Calculated properties

formula & system & theory & remark & E(+2/0) − EV in terms of the 4H-SiC valence band edge [eV] \\
\hline
S-on-C substitutional center near the interface of SiO₂ with the polar basal planes of 4H-SiC & SiC side of interface 1 between Si-face 4H-SiC(0001) and SiO₂, depth 1.2 Å, site with bonds to 4 Si & HISS & one site in one model; the same calculation in HSE06 missed its lab check & 2.98 \\